Computed values

the three-pulse thermal ALD process for MoSi2 with MoBr4 first, SiCl4 second and H2 third on Si-terminated tetragonal MoSi2(112) (doses: 10 Pa for 2 s then 100 Pa for 10 s then 100 Pa for 10 s, with 5 s purges) was studied in a mean-field microkinetic model on optB88-vdW//rev-vdW-DF2 (worse than guessing on published processes) (remark: this model missed its lab check; growth from the precursor alone may be false; some by-products' volatility is assumed; self-limited growth, off the film's composition), where its net growth per cycle (GPC) of Mo at 400 °C equals 0.67 atoms/nm² and its net growth per cycle (GPC) of Si at 400 °C equals 0.00 atoms/nm².
O2(a) → 2 O(a), NiSi(111), Ni/Si termination was studied in rev-vdW-DF2 (remark: this method missed its lab check; it probably has a faster way to split), where its activation energy (E_a) relative to the adsorbed reactant state equals 0.00 eV and its E_TS relative to the gas-phase reactant equals -3.15 eV.
The reaction OH* + Hacac → acac* + H2O (Hacac = acetylacetone (enol)) on OH-terminated amorphous SiO2 (4.1 OH nm⁻²) (at a gas pressure of 10 Pa, in a 1.45 nm² simulation cell) was studied in transition-state theory on rev-vdW-DF2//r²SCAN+rVV10 (remark: this method missed its lab check on sticking probabilities; a higher saddle may lie on the way; one patch of a glass that a learned potential made; the slab has a lower form), where its E_a(from adsorbed state, 250 °C) in the Arrhenius rate law equals 1.35 eV, its decadic logarithm of the rate coefficient in s⁻¹ for reaction out of the adsorbed state at 250 °C equals -1.2, its log10 of the back-reaction rate constant in s⁻¹ at 250 °C equals 10.5 and its decadic logarithm of the reaction probability per incident molecule at 250 °C equals -9.9.
Within transition-state theory with Eckart tunneling on r²SCAN-D4//ωB97X-D3(BJ), the gas-phase ligand exchange Si(CH3)3(N(CH3)2) + Zn(C2H5)2 → Si(CH2CH3)(CH3)3 + Zn(N(CH3)2)(C2H5) (remark: not checked against measurements) is found to have a log₁₀ of the second-order rate constant (cm³ molecule⁻¹ s⁻¹) in the infinite-pressure limit at 100 °C of -35.0, a log₁₀ of the second-order rate constant (cm³ molecule⁻¹ s⁻¹) in the infinite-pressure limit at 200 °C of -31.3, a log₁₀ of the second-order rate constant (cm³ molecule⁻¹ s⁻¹) in the infinite-pressure limit at 300 °C of -28.8 and a log₁₀ of the second-order rate constant (cm³ molecule⁻¹ s⁻¹) in the infinite-pressure limit at 400 °C of -27.1.
tetragonal (P42/nmc) ZrO2 with Ce on 25% of the cation sites (stress-free, one quasi-random Zr24Ce8O64 cell) was studied in LDA, where its smallest pseudocubic lattice constant equals 5.117 Å, its pseudocubic lattice parameter b_pc, with a_pc ≤ b_pc ≤ c_pc equals 5.121 Å and its longest pseudocubic lattice parameter equals 5.168 Å.
An S atom (in CH3S; bonded to C, and to Zr of the surface; accepting an H bond from O) of reacted MeSH (split into CH3S (on Zr) and H (on O)) on hydroxylated m-ZrO2(-111) at a bridging OH coverage of 4.5 nm⁻² (adsorption density 0.75 nm⁻²) was studied in PBEsol ΔSCF on r²SCAN+rVV10 geometries (remark: its lab check passed, but had no case like this; other products may be lower), where its S 2p3/2 XPS peak position on a binding-energy scale zeroed at the adsorbate-free surface's vacuum level and calibrated with one measured line equals 166.15 eV.
niobium tin carbide MAX phase was studied in PBEsol + Boltzmann transport (remark: the same calculation in r2SCAN missed its lab check), where its phonon-limited electron mean free path at 295 K along the a axis, calculated as ρλ divided by the phonon-limited resistivity equals 7.89 nm, its electron mean free path λ along c at 295 K, from the ρλ product and the phonon-limited resistivity equals 6.87 nm, its λ_e along a (current-weighted, T = 295 K) equals 8.30 nm and its electron mean free path along [001], weighted by contribution to the current, at 295 K equals 7.42 nm.
Within r²SCAN, an O atom (bonded to 1 In and 3 Zn; 3.37 Å from the defect) at an O vacancy holding one H (charge +1; as H on metal; the missing O was bonded to 3 In; nearest metals In at 1.9 Å, In at 2.1 Å, In at 2.1 Å, Zn at 3.2 Å and Zn at 3.4 Å) in low-density non-crystalline InGaZnO4 (mass density 4.75 g/cm³) (remark: such values missed their lab check; a learned potential made the glass) is found to have a ¹⁷O quadrupolar coupling constant C_Q of 3.20 MHz and a η_Q of 0.29.
Aniline adsorbed on hydrogen-passivated Si0.5Ge0.5(100)-(2×1) surface with a single H on every dimer atom (surface cell area 1.22 nm²) was studied in rev-vdW-DF2//r²SCAN+rVV10 (remark: not checked against measurements; one random arrangement of the alloy), where its molecular ΔE_ads (negative for binding) equals -0.39 eV.
Within r²SCAN, tetragonal SnO2 (P42/mnm) doped with 5.7×10²⁰ cm⁻³ Cl (1.04% of the O sites) (periodic dopants (q = 0, site sym. mm2), undoped r2SCAN cell, w/o SOC) (remark: the same calculation in HSE06 missed its lab check; another form is close in energy, and other methods may prefer it) is found to have a height of the Fermi level above the valence band top of 2.676 eV, an optical band gap widening of 1.018 eV, a m*_e,opt of 0.347 m0 and a bare plasma frequency ω_p of 1.51 eV.
The (V_C + V_C) complex in 4H-carborundum [P6_3mc] (both defects at cubic (k) sites of the C sublattice, net magnetic moment 0 μB when the charge is 0 and 1 μB when it is -1) was studied in HISS (remark: from an extrapolated curve; such barriers missed their lab check, and real ones can be far lower), where its classical activation energy for electron capture at charge 0, from the CC diagram equals 0.13 eV.
Within ωB97M-V//ωB97X-D3(BJ), the gas-phase dissociative electron attachment e⁻ + ScCl2(NHMe) → ScCl2 + NHMe⁻ (remark: not checked against measurements; unsure, as CCSD(T) disagrees) is found to have a thermodynamic threshold (T = 0 K) of 3.65 eV.
the F_Si defect 5.0 Å beneath the Si/Ti-terminated (210) surface of TiSi (axes b < c < a, F relaxes off the site) was studied in rev-vdW-DF2 (remark: this method missed its lab check on pure metals), where its E_f(F_Si) vs. HF(g) − 0.5 H2(g) and solid Si equals 1.41 eV.
Within rev-vdW-DF2, the step in which adsorbed WCl5 and adsorbed Zn react to give adsorbed WCl4 and adsorbed ZnCl on W(110) (remark: this method missed its lab check; only an estimate, as no saddle converged) is found to have a transition-state energy relative to the separately adsorbed reactants of 0.03 eV.
Within HSE06-D3(BJ)//r²SCAN+rVV10, the reaction SiH2(g) + Cl* → SiH2Cl* (insertion in a surface bond) at a surface Si atom that is rebonded to a step on Cl-covered Si(001)-2×1 with rebonded SB steps (4.73 nm² cell) (remark: not checked against measurements; a structure isn't fully relaxed; other bonds change too; the product isn't quite the equation's) is found to have a reaction energy relative to the separated reactants of -1.26 eV.
Within r²SCAN+rVV10, AlMe3 adsorbed on fluorinated wurtzite ZnO(10-10), with 11.9 F per nm² (molecularly adsorbed at 0.75 per nm²) (remark: the surface is metastable, as it has a lower form; a bond of the surface opens) is found to have a net atoms-in-molecules (Bader) charge on the adsorbate of 0.38 e and a change in vacuum level on adsorption of -0.77 eV.
the hcp Ru (11-21)[1-100] symmetrical tilt grain boundary containing W (substitutional at Ru site, 1.19 solute atoms/nm²) was studied in r²SCAN + Landauer transport (remark: this method missed its lab check on pure metals' clean boundaries; may not be converged), where its Δγ_GB (specific resistance change from the clean GB) equals 0.039 fΩ m², its specific resistance equals 0.435 fΩ m², its electron reflection coefficient R (mean) equals 40.5 % and its Landauer conductance divided by cross-sectional area equals 0.9316 ×10¹⁵ S/m².
An O atom (neighbours Ga at 1.86 Å (which has 4 O), Ga at 1.91 Å (3 O), In at 2.13 Å (5 O); 2.87 Å from the defect) at an O vacancy (charge +1; the missing O was bonded to 2 Ga and 1 Zn; nearest metals Ga at 1.8 Å, Zn at 2.0 Å, In at 2.5 Å, Ga at 3.0 Å and Zn at 3.2 Å) in amorphous In-Ga-Zn oxide (In:Ga:Zn = 2:3:1) was studied in r²SCAN (remark: a learned potential made the glass; it may ionize in a larger cell; this form is never the stable one in HSE06), where its s-projected atomic spin population (PAW sphere) equals 0.011 electrons and its p-projected spin density integrated over the atomic PAW sphere equals 0.043 electrons.
a freestanding (101)-oriented tetragonal HfO2 (P42/nmc) thin film with a thickness of 6 cation layers (indexed on a 3.6 × 3.6 × 5.2 Å cell, bare, doped with 1 La for Hf and 1 interstitial H per 45 Å² cell, dopants in the outermost cation layer) was studied in r²SCAN+rVV10 (remark: not checked against measurements; the doped film is only metastable), where its dopant solution energy (H2O and hexagonal La2O3 consumed, monoclinic HfO2 formed) equals -2.503 eV per La and its vacuum-level offset of the doped film minus that of the undoped film (dopant-side face relative to the opposite face) equals -1.29 eV.
Within HISS, nitrogen substituting for oxygen in amorphous indium gallium zinc oxide (In:Ga:Zn = 1:1:4) (site: O, original first shell: 3 Zn at 1.91/1.95/1.96 Å + 1 In at 2.18 Å) (remark: a learned potential made the glass; not checked against measurements, and a related check on crystals missed; one site in one model) is found to have a charge-state transition level (1+/1-) under the CBM of 1.31 eV and a charge-state transition level (1+/1-) referenced to the VBM of 1.97 eV.
The band of the Mo-N stretch of N bonded to Mo and Si (mixed with the twist of NH2 bonded to two Si; Si-N stretch of N bonded to Mo and Si; one mode per cell) at the reacting site before the step N-MoF5* + NH3 → N-MoF4(NH2)* + HF (earlier: MoF6 binds at N-H and loses F as HF; one surface proton had also moved) on β-Si3N4(0001) surface terminated with 6.0 NH2 and 6.0 NH per nm² (1.5 nm² surface cell) was studied in r²SCAN+rVV10 (remark: not checked against measurements), where its infrared intensity I_⊥ (per cell, field perpendicular to the surface plane) equals 200 km/mol.
Within PBE0-D3(BJ)//ωB97X-D3(BJ), the gas-phase dissociative electron attachment e⁻ + Ti(C5Me5)(OMe) → Ti(C5Me5)⁻ + OCH3 (remark: not checked against measurements; a ground state's spin is unsure) is found to have a thermodynamic threshold (T = 0 K) of 4.48 eV.
the aqueous cleavage of the Si-Si bond of Si(OH)3-SiH3 (a cluster model of silicon) by OH⁻ (1 further explicit water, etchant at 1 mol/L, associative path) was studied in DLPNO-CCSD(T)/CBS//B3LYP-D4 plus ωB97M-V/SMD solvation (remark: this method missed its lab check; the change with temperature is unreliable; with so few waters the separated reactants lie too high, so the etchant seems too reactive), where its log10 of the Eyring rate constant per bond (s⁻¹) at 80 °C and 1 M etchant equals 5.1.
Within r²SCAN, a vacancy of O in alpha-quartz GeO2 [P3121] (in its lowest form at each charge) (remark: not checked against measurements) is found to have an algebraically smallest eigenvalue of P_ij, the elastic dipole tensor, in the +2 charge state with E_F at the valence-band edge (positive if the crystal expands) of -10.7 eV, a second-largest principal value of the elastic dipole tensor P_ij at q = +2 with the Fermi level at the valence band edge (positive sign for expansion) of 0.3 eV and a largest principal value of the elastic dipole tensor in charge state +2 with the Fermi level at the VBM (positive for lattice expansion) of 3.6 eV.
A C atom (in C5MoO5; bonded to O and Mo, and to Cu of the surface; one of 2 alike) of the adsorbed product of the step Mo(CO)6 → Mo(CO)5* + CO* on clean Cu(111) (adsorption density 1.14 nm⁻²) was studied in r²SCAN on r²SCAN+rVV10 geometries (remark: the product may have lower forms), where its ground-state partial charge on C from Bader analysis equals 0.81 e, its Bader atomic charge q(C) in the core-hole final state, hole charge counted equals 0.18 e and its number of electrons gained by the adsorbate on core-hole formation from Bader analysis, which overestimates the charge transfer equals 0.89.
interstitial N2 in amorphous In-Ga-O (In:Ga = 1:5) (void-adjacent site where it sits as molecular N2 in charge state 0, neither N bonded to a metal, E_F at the CBM, relative to N2 gas) was studied in HSE06 (remark: a learned potential made the glass; not checked against measurements; without dispersion; one site in one model), where its E_f (q = 0) equals 1.57 eV.
Sn-substituted Ruddlesden-Popper Sr2TiO4 (1 Sn on Ti sites per 4 f.u.) (stress-free, space group P4/m, the ideal Ruddlesden-Popper cell's axes a ≤ b, single domain at 0 K and fixed strain) was studied in PBEsol (remark: the same calculation in r2SCAN+rVV10 missed its lab check), where its dielectric constant along b between fields of ±1 MV/cm equals 79.0, its P_ind along b at 1 MV/cm equals 6.90 μC/cm² and its stored energy density ∫E dP from 0 to 1 MV/cm along b equals 2.97 J/cm³.
Within PBEsol ΔSCF on r²SCAN+rVV10 geometries, an F atom (in F3Si; bonded to Si; one of 3 alike) of reacted SiF4 (split into F3Si (on O) and F (on Mo)) on 0.5 ML O(3-fold hollow)/Mo(110)-(2×1) (adsorption density 0.89 nm⁻²) (remark: its lab check passed, but had no case like this; other products may be lower) is found to have a F 1s core-level binding energy (CLBE, Fermi-level reference, aligned to one measured peak) of 687.12 eV.
CH3O adsorbed on Pt(111) (supercell area of 1.29 nm²) was studied in rev-vdW-DF2, where its work function for an areal density of 9.3 adsorbates per nm² equals 4.49 eV, its Bader net charge per adsorbed species (mean) at 9.3/nm² equals -0.35 e, its work function for an areal density of 10.1 adsorbates per nm² equals 4.49 eV, its Bader net charge per adsorbed species (mean) at 10.1/nm² equals -0.34 e, its work function for an areal density of 10.9 adsorbates per nm² equals 4.46 eV and its Bader net charge per adsorbed species (mean) at 10.9/nm² equals -0.35 e.
An O atom (bonded to 2 Ga and 1 Zn; 3.49 Å from the defect) at an O vacancy holding one H (charge -1; as H on metal; the missing O was bonded to 2 Ga and 1 Zn; nearest metals Ga at 1.4 Å, Zn at 1.5 Å, Ga at 2.1 Å, Zn at 3.1 Å and Ga at 3.3 Å) in amorphous GaZnO_x (Ga/Zn = 2/1) was studied in r²SCAN (remark: such values missed their lab check; a learned potential made the glass; metals trap two of the electrons, and in HSE06 such forms are almost never as stable as charge +1), where its ¹⁷O quadrupolar coupling constant C_Q equals 5.56 MHz and its η_Q equals 0.41.
the gas-phase dissociative ionization e⁻ + Ru(dmbd)(CO) → Ru(CO) + dmbd⁺ + 2 e⁻ (dmbd: 2,3-dimethylbutadiene) was studied in r²SCAN-D4//ωB97X-D3(BJ) (remark: not checked against measurements), where its thermodynamic threshold (T = 0 K) equals 10.91 eV.
An In atom (neighbours O at 2.11, 2.15, 2.21, 2.21 and 2.22 Å; nearest metal Ga at 3.13 Å; 2.25 Å from the defect) at an O vacancy (charge +1; the missing O was bonded to 3 In and 1 Zn; nearest metals In at 2.0 Å, Zn at 2.1 Å, In at 2.3 Å, In at 2.3 Å and In at 3.7 Å) in amorphous oxide with a metal composition of In:Ga:Zn = 2:1:1 was studied in r²SCAN (remark: a learned potential made the glass; it may ionize in a larger cell; this form is never the stable one in HSE06), where its s-projected atomic spin population (PAW sphere) equals 0.020 electrons, its p-projected spin density integrated over the atomic PAW sphere equals 0.014 electrons and its local d spin magnetization in the PAW sphere equals 0.004 electrons.